DFT results

At the HSE06 level, MoPt (Pmma, orthorhombic) (-1% uniaxial strain along [100]) shows a density of states N(E) averaged over approximately EF ± 0.2 eV of 0.394 states/eV per atom, a Fermi-surface average of vF of 5.833 10⁵ m/s, a strain energy Es of 2.610 meV per atom and a tension-positive uniaxial stress of -5.729 GPa.
At the r2SCAN level, MnRu₂As (P4/mmm, tetragonal) (spins 120° spiral) (remark: doubtful) shows an energy relative to the ferromagnetically initialized state of 93.30 meV per Mn atom.
According to HSE06, InGa₃P₂Sb₂ (I4̄m2, tetragonal) (remark: doubtful: it includes the strain energy of another functional's geometry) has a relative energy vs. Cmm2 ordering of 13.70 meV per atom.
At the r2SCAN level, La₂SbSe (Fd3̄m, cubic) (+2.4% biaxial strain in the (001) plane) shows a theoretical density of 5.996 g/cm3, an average nearest-neighbor distance of 3.123 Å, a minimum first-shell distance around Se of 3.099 Å, a maximum first-shell Se–neighbour separation r_max of 3.214 Å and a strain perpendicular to the (001) plane of -0.624 %.
According to B3PW91, Mg₂Hg₂ZnTe₅ (I4̄m2, tetragonal) has a calculated Eg (direct) of 1.662 eV.
At the LDA level, HfAlGe (Cmcm, orthorhombic) (+1.5% biaxial strain in the (001) plane) shows a density of states N(E) averaged over approximately EF ± 0.2 eV of 0.414 states/eV per atom, a strain energy Es of 3.537 meV per atom and an average in-plane normal stress (+ tensile, − compressive) of 2.313 GPa.
According to r2SCAN, SrHfSb₂O₈ (P3̄, trigonal) (on the lattice of SrHfP2O8) has a median photon energy of the optical transitions of 8.678 eV.
At the HSE06+BSE level, Al₆Se₅S (P3m1, trigonal) (-3% biaxial strain in the (0001) plane) shows a binding energy Eb of the lowest-energy direct exciton of 0.374 eV, a lowest optically allowed excitonic transition energy of 2.853 eV and a BSE refractive index at 589 nm of 2.890.